First-principles data

| formula | symmetry | system | method | remark | computed band gap [eV] | expt. |
|---|---|---|---|---|---|---|
| LiNbO3-type TiNiO3 | - | - | r2SCAN | not the ground state | 1.97 | - |
| intermetallic Nb5Ir | Cmmm | under 8 GPa | MS2 | - | 0.00 | - |
| magnesium copper antimonide (MgCuSb) | P63/mmc | - | vdW-DF-cx | - | 0.00 | - |
| MgZn2Te3 | Imm2 | - | HSEsol | - | 2.46 | - |
| CaNb2S6 | C2/m | -2% uniaxial strain along [100] | r2SCAN | - | 1.20 | - |
| MnNb2Se6 | C2/m | - | r²SCAN+rVV10 | not the ground state | 0.00 | - |
| indium tin carbide (In2SnC) | P63/mmc | - | HISS | - | 0.00 | - |
| intermetallic Ru3Ir | P3m1 | - | r2SCAN | - | 0.00 | - |
| intermetallic Fe3Au8 | C2/m | AFM, alternating (010) planes | HSE06 | - | 0.00 | - |
| potassium lithium iridium hydride (KLi2IrH6) | P-3m1 | - | HSE06 | - | 3.81 | - |
| TiAlMo5 | Fmm2 | at 1.5 GPa | HSE12 | - | 0.00 | - |
| Y3ScO6 | R-3 | +4.5% uniaxial strain along [0001], other dimensions held | HSE06 | - | 5.89 | - |
| Ba1 Bi1 Na1 O6 Ti1 | F-43m | - | DD-r²SCANH | - | 2.68 | - |
| intermetallic Ta4Re | I4/m | under 15 GPa | LAK | - | 0.00 | - |
| cubic antiperovskite Ca3SnO | - | - | QSGW | - | 0.79 | - |
| Bi1 C3 Lu1 N6 | R3 | +2% isotropic strain within the (0001) plane | HSE06 | - | 4.03 | - |
| potassium lithium zinc oxide (KLiZn3O4) | Cm | - | evGW@r²SCAN | - | 4.46 | - |
| C18H12F4 | P-1 | - | HSE06+D3(BJ) | - | 2.29 | - |
| C1 F1 Sr1 | C2/m | -1.5% isotropic strain within the (001) plane | HSEsol | - | 4.98 | - |
| Cs2NaTiCl6 | Fm-3m | - | PBEsol+DMFT | - | 0.99 | - |
| As2 Te3 | R-3c | - | PBEsol | - | 0.00 | As2 Te3 (C2/m): band gap = 1.0 eV (298 K) |
| VRhPtPd | P4mm | - | HSE06 | - | 0.00 | - |
| Mg6Te5Se | C2/m | +1.2% shear strain between [001] and [010] | M05 | - | 2.00 | - |
| sillenite Bi12TiO20 | - | - | PBEsol | - | 2.26 | band gap = 3.1 eV (sillenite, single crystal) |
| intermetallic Pt5Ni2 | I4/mmm | uniaxial strain ∥ [110]: +1% | HISS | - | 0.00 | - |
| ordered Ge0.8125Si0.1875 | R3m | - | WC | - | 0.36 | - |
| Hf2Mn2N | Cmmm | on the lattice of Hf2Ti2N | PBEsol+DMFT | - | 0.00 | - |
| intermetallic AgCu2 | Cmcm | [100]–[010] shear strain: +3% | HSE06 | - | 0.00 | - |
| intermetallic ScLi4Sn | F-43m | - | LDA (VWN) | - | 0.00 | - |
| sodium tantalum fluoride (Na3TaF8) | C2/c | -1% isotropic strain within the (100) plane | r2SCAN | - | 5.58 | - |
| Br6 C1 Ga4 O1 | R3m | under 1 GPa | LDA | - | 1.98 | - |
| Co2B | I4/mcm | - | SOGGA11 | - | 0.00 | band gap = 0 eV (a metal, no gap) |